At the PET-MAD-S 1.6 (machine-learned potential) level, orthorhombic K2Li4AsSb (Pmm2, No. 25) shows a lowest zone-center optical phonon frequency (negative if imaginary) of 76.72 cm⁻¹.

According to PBEsol+D3(BJ), BSF (Amm2) has a lowest zone-center optical phonon frequency (negative if imaginary) of 90.67 cm⁻¹.